Calculations on a polar o-phase (Pca21) ZrO2 (101) film with 8 layers of metal ions and vacuum on both sides (polar along c, 1 O removed from each face per 37 Å² cell and 2 F added per O removed, polarity labels refer to the as-cut slab) with r2SCAN+rVV10 (remark: not checked against measurements; the film left that phase as it relaxed, and what it became depends on the search) yield an excess stress per surface in the direction of the 5.06 Å cell edge (positive values tensile) of -2.18 N/m, a surface excess stress per side of the slab, at right angles to the 5.06 Å cell axis (negative if compressive) of 1.48 N/m and a magnitude of the excess shear stress per face along the 5.06 Å cell edge of 0.03 N/m. Calculations on the aluminum–copper neutral-atom pair in isolation (lowest electronic state found, relative to the separated-atom limit) with scalar-relativistic LDA (remark: not checked against measurements) yield an E_int at R = 1.8 Å of -1.564 eV and an E_int at R = 2 Å of -2.742 eV. Calculations on adsorbed TiCl3 on the silicon-terminated (210) surface of TiSi (indexed with b < c < a) with rev-vdW-DF2 yield a ΔZPE of adsorption of 0.03 eV, an adsorbate net charge from Bader charge analysis of -0.46 e, a work function shift on adsorption at 1 adsorbate per 0.97 nm² of 0.12 eV and a highest adsorbate normal-mode frequency (harmonic approximation) of 358 cm-1. With r²SCAN, we obtain for a Ga atom (bonded to 4 O; 3.75 Å from the defect) at an O vacancy (charge +2; the missing O was bonded to 3 In; nearest metals In at 2.2 Å, In at 2.3 Å, In at 2.4 Å, Zn at 2.8 Å and Ga at 3.4 Å) in amorphous InGaZnO4 generated with a cooling rate of 3 K/ps (remark: not checked against measurements; a learned potential made the glass; includes a lasting rearrangement of the glass; without the cell's charged background, about 0.2 eV higher per unit of positive charge; with the core hole its sign may differ) an initial-state contribution to the Ga 1s binding energy shift from the average over Ga atoms in the defect-free film of 0.21 eV and a change in the atom's initial-state Ga 1s binding energy on introducing the defect of 0.39 eV. Calculations on a Ga atom (neighbours O at 1.82, 1.83, 1.84 and 1.88 Å; nearest metal Ga at 3.03 Å; 3.05 Å from the defect) at interstitial H (charge 0; as H on metal; nearest metals Ga at 2.1 Å, Ga at 2.1 Å, Ga at 2.6 Å, Ga at 3.0 Å and Ga at 3.1 Å) in amorphous oxide of In and Ga in the atomic ratio 1:5 with LAK on r2SCAN geometries (remark: a learned potential made the glass; this form is never the stable one in HSE06) yield a N_s↑ − N_s↓ in the atom's PAW sphere of -0.001 electrons, a p contribution to the atom's net spin in its projector augmented-wave (PAW) sphere of -0.002 electrons and a d component of the site-projected spin magnetisation (PAW sphere) of 0.001 electrons. Calculations on Sn8Ba3Li4 (C2/m, #12) (structure optimized with r2SCAN, axes chosen so that a > c > b) with HSE06 + Boltzmann transport with a constant relaxation time (remark: the same calculation in r2SCAN missed its lab check on Hall coefficients for a constant mean free path; a component's sign depends on the scattering that is assumed; so anisotropic that a polycrystal's value can lie far from the mean) yield an orientationally averaged weak-field ordinary Hall coefficient at 295 K of -18.1 ×10⁻¹⁰ m³/C. Calculations on Au on Zn's site in wurtzite ZnO (P63mc) (charge +2, spin 1/2, about Cs symmetry, nucleus: Zn with 4 O at 1.94 to 2.01 Å, 2.01 Å from the atom with the most spin, mean of 2 alike) with PBEsol on HSE06 geometries yield a ⁶⁷Zn electric quadrupole coupling e²qQ/h of 11.4 MHz and a net spin within the atom's Voronoi cell of 0.016 electrons. With r²SCAN, we obtain for the Σ11 (110) twist grain boundary in bcc W a shortest W–W interatomic distance of 2.61 Å.